PBEsol+U run on calcite-type FeBO3 [R-3c], Ni substituting for Fe, 1 in 8 (remark: doubtful: the moment doesn't fit the electron count, so bands are partly filled on this k-mesh) finished: net spin magnetization integrated over the cell = 2.82 μB, highest spin moment of any atom = 4.259 μB
GGA-PBEsol run on sulvanite-type Cu₃TaS₄ [P4̄3m, cubic], cobalt substituting for copper (CoCu), 1/12 substitution finished: ΔE_sub = 0.69 eV
PBEsol+D3(BJ) run on alpha-MgH2 [P42/mnm], (001) surface, 9.0 Å film finished: conduction band minimum below the vacuum level = 2.12 eV
SevenNet-0 (machine-learned potential) run on Nb3Br8 [R-3m] (remark: doubtful: it includes the strain energy of another functional's geometry) finished: formation energy = -1.03 eV per atom